Computed values

At the r²SCAN level, sodium interstitial at the Lomer edge dislocation in C (space group Fd-3m, no. 227) (Burgers vector 1/2⟨110⟩, line along ⟨110⟩, glide plane (001), core structure: 5/7 ring, one defect per 10.1 Å of line) (remark: this method missed its lab check in Si; the crystal between the cell's cores is strongly sheared) shows an E_b to the dislocation (E_b > 0 attractive), E_F at midgap, q_core = 0, q_bulk = +1 of 10.11 eV, a defect–dislocation interaction energy at defect charge q = +1, with attraction counted as positive of 9.44 eV, a defect–dislocation interaction energy at defect charge q = 0, with attraction counted as positive of 11.11 eV and a defect–dislocation interaction energy at defect charge q = -1, with attraction counted as positive of 12.53 eV. According to r²SCAN, a Zn atom (bonded to 5 O at 1.91 to 2.29 Å) in amorphous oxide with a metal composition of In:Ga:Zn = 1:4:1 (melt-quench model no. 3, without defects) (remark: such values missed their lab check; a learned potential made the glass) has a QCC C_Q for Zn-67 of 16.7 MHz and an asymmetry parameter η of the electric field gradient tensor of 0.37. According to HSE06, O vacancy near the amorphous Al₂O₃/amorphous SiO₂ interface (2.1 Å into the amorphous Al2O3 from interface 1, total charge 0, reaction: the O vacancy + H2 → 2 H on its cations) (remark: one path at one site in one model; not checked against measurements) has an energy of reaction (final minus initial state) of -1.61 eV. According to r²SCAN, an O atom (bonded to 1 Ga and 3 Zn; 3.07 Å from the defect) at an O vacancy (charge +2; the missing O was bonded to 1 In and 3 Zn; nearest metals Zn at 1.9 Å, Zn at 2.4 Å, Zn at 2.4 Å, In at 2.6 Å and Zn at 3.1 Å) in amorphous oxide with a metal composition of In:Ga:Zn = 2:1:2 (remark: not checked against measurements; a learned potential made the glass; without the cell's charged background, about 0.2 eV higher per unit of positive charge; with the core hole its sign may differ) has an O 1s XPS binding energy shift (initial-state approximation) referenced to the mean of all O sites in the defect-free film of -0.52 eV and an initial-state O 1s core-level binding energy shift relative to the same atom in the defect-free structure of -0.17 eV. According to r2SCAN ΔSCF on r2SCAN+rVV10 geometries, a surface Hf atom (bonded to 6 O, and to F of the adsorbate; 1.5 Å below the adsorbate-free surface's top heavy atom) beside reacted MoF6 (split into F5MoO (with O from the slab, on Hf) and F (on Hf)) on HfO₂(001) (monoclinic, hydroxylated, bridging OH at 7.6 nm⁻²) (at a coverage of 0.95/nm²) (remark: its lab check passed, but had no case like this; its calibration, in a metal, may not carry over; other products may be lower; less sure for a transition metal in a compound) has an E_B(Hf 4f7/2) (adsorbate-free surface E_vac = 0, calibrated to one experimental line) of 21.95 eV. According to LAK on r2SCAN geometries, an O atom (bonded to 3 In and 1 Zn; 2.69 Å from the defect) at an O vacancy holding two H (charge 0; as two H on metals; the missing O was bonded to 3 In and 1 Ga; nearest metals Ga at 1.9 Å, In at 2.3 Å, In at 2.4 Å, In at 2.8 Å and Zn at 3.3 Å) in amorphous InGaZnO4 of low density (5.53 g/cm³) (remark: such values missed their lab check; a learned potential made the glass; includes a lasting rearrangement of the glass) has a ¹⁷O quadrupolar coupling constant C_Q of 2.91 MHz. According to r2SCAN-D4/SMD//B3LYP-D4, the aqueous cleavage of the Si-H bond of Si(SiH3)(SnH3)(OH)-H (a cluster model of SiGeSn) by HF2⁻ (3 further explicit waters, etchant at 1 mol/L, associative path) (remark: this method missed its lab check; the change with temperature is unreliable) has a log10 of the reaction rate per bond in 1/s from the Eyring equation at 80 °C with 1 M etchant of 3.7. At the r2SCAN-D4//ωB97X-D3(BJ) level, the gas-phase dissociative electron attachment e⁻ + Hf(OMe)4(SMe2) → Hf(OMe)3(SMe2)⁻ (as loosely held pieces) + OCH3 (remark: not checked against measurements) shows a 0 K thermochemical limit for the reaction of 4.76 eV. According to harmonic transition-state theory on RPBE//rev-vdW-DF2, the reaction CH3CH2OH* → CH3CHOH* + H* on Mo(110) precovered with 8.9 Cl per nm² (1.12 nm² cell) (remark: the layer rearranges into a higher form than its reference, and a lower one may exist; an adsorbed state may be short-lived; only an estimate, as no saddle converged) has a log10 of the reverse reaction rate per site in s⁻¹ at unit coverages and 300 °C of 13.1. According to r2SCAN ΔSCF, the complex formed by a gallium interstitial and cadmium at the gallium position in GaN (charge +2, atom: Ga with 4 N at 1.85 to 2.06 Å, 1 Cd at 2.40 Å and 3 Ga at 2.55 to 2.66 Å, part of the defect) (remark: such values missed their lab check, which had only other elements) has a Ga 2p XPS chemical shift relative to the defect-free host of 1.76 eV, a Ga 2p initial-state CLS vs. defect-free bulk of 1.94 eV and a final-state contribution to the Ga 2p core-level shift relative to the perfect crystal of -0.18 eV. At the HSE06 on r2SCAN geometries level, an O atom (bonded to 2 Ga and 1 Zn; 2.81 Å from the defect) at interstitial H (charge -1; as H on metal; nearest metals Ga at 1.6 Å, Zn at 1.7 Å, Zn at 2.7 Å, Ga at 2.7 Å and Ga at 3.2 Å) in amorphous gallium zinc oxide with an atomic Ga:Zn ratio of 1:1 (remark: such values missed their lab check; a learned potential made the glass; usually not the lowest form at this charge; includes a lasting rearrangement of the glass) shows a ¹⁷O quadrupolar coupling constant C_Q of 6.05 MHz. According to r2SCAN with HSE06 band edges, Re on In's site in InAlP2 (space group P-4m2) (remark: a charge may not be stable) has a highest stable charge q of 2 e.